Computed values

Compound	System	Method	Ionisation energy [eV]
GeS2	2D form	PBEsol+D3(BJ)	5.34